Computed values

[r2SCAN+U+rVV10 shifted to the HSE06 gap] Cs3MnCl5 (space group I4/mcm, no. 140): refractive index at long wavelengths = 1.65, electronic permittivity = 2.73, refractive index at 589 nm = 1.67, birefringence at long wavelengths = 0.000, birefringence at 589 nm = 0.001, Abbe number = 46
[r2SCAN+rVV10 shifted to the HSE06 gap] KNa2BiBr6 (space group R3): refractive index at long wavelengths = 1.90, electronic permittivity = 3.62, refractive index at 589 nm = 1.98, birefringence at long wavelengths = 0.004, birefringence at 589 nm = 0.006, Abbe number = 17
[r2SCAN shifted to the HSE06 gap] Ca2BiH (space group P4/nmm, no. 129): refractive index at long wavelengths = 2.99, electronic permittivity = 8.95, refractive index at 589 nm = 3.71, birefringence at long wavelengths = 0.031, birefringence at 589 nm = 0.195, onset of direct absorption at 1 per μm = 1.95 eV
[r2SCAN+U shifted to the HSE06 gap] Mg5Ti13O30 (space group Cm, no. 8): refractive index at long wavelengths = 2.33, electronic permittivity = 5.45, refractive index at 589 nm = 2.00, birefringence at long wavelengths = 0.205, birefringence at 589 nm = 0.183, onset of direct absorption at 1 per μm = 1.02 eV